Simulation summary

crystal & space group & method & compression modulus [GPa] \\
\hline
Ba3PdIn & C2/m & r2SCAN & 19 \\
dolomite-type MgCdC$_2$O$_6$ & - & r2SCAN & 112 \\
PtAuTeO6 & C2/c & r2SCAN & 118 \\
trigonal AlLaTeO$_6$ & P$\bar{3}$1c, no. 163 & r2SCAN & 150 \\